Formula; Symmetry; System; Theory; Remark; Surface energy γ [J/m2]; expt.
Ag5Cu4; P31m, #157; (10-10) face, 8.3 Å film; r²SCAN; -; 1.1; -
FeIr2; P-3m1, #164; (11-20) face, 6.7 Å film; r²SCAN; -; 2.8; -
BaMg2Ge2; I4/mmm; (100) surface, 9.2 Å film; rVV10; -; 0.9; -
LaScNiS3; P21/m, #11; (010) face, 7.5 Å film; r2SCAN+rVV10; -; 1.1; -
PrRuSi2; P21/m, #11; (010) face, 4.1 Å film; PBEsol; -; 1.6; -
Mg3Y3Pt2Al; P-62m; (10-10) surface, 19.3 Å film; rVV10; doubtful: it includes the strain energy of another functional's geometry; 1.3; -
YHfPt4Ga2; P-6m2; (11-20) surface, 4.3 Å film; PBEsol; -; 1.6; -
Hf2Zr2TiN5; I4mm; (110) surface, 4.5 Å film; HSE06; doubtful: it includes the strain energy of another functional's geometry; 1.6; -
K2CdSnS4; I-4, #82; (100) face, 14.5 Å film; PBEsol; -; 0.2; -
Ca2TeCl2; P-3m1, #164; (11-20) face, 9.0 Å film; HSE06; doubtful: it includes the strain energy of another functional's geometry; 0.4; -
Cs2PdH4; P42/mnm, #136; (100) face, 9.2 Å film; r²SCAN; -; 0.2; -
Pt2SnBi; P-6m2, #187; (11-20) face, 4.2 Å film; r2SCAN-L; doubtful: it includes the strain energy of another functional's geometry; 0.5; -
Pd2AuTe6; P-31m, #162; (10-10) face, 12.3 Å film; vdW-DF3-opt1; doubtful: it includes the strain energy of another functional's geometry; 0.8; -
Ni3Sn; Pmmn, #59; (001) face, 9.0 Å film; PBEsol; -; 1.6; -
Sr2AuIn3; Cm; (010) surface, 4.9 Å film; PBEsol+D3(BJ); doubtful: it includes the strain energy of another functional's geometry; 1.1; -
InAs; P42/mnm, #136; (001) face, 4.3 Å film; PBEsol+D3(BJ); doubtful: it includes the strain energy of another functional's geometry; 0.7; InAs (F-43m): surface energy 0.43 J/m² (single crystal, (110) face, indentation)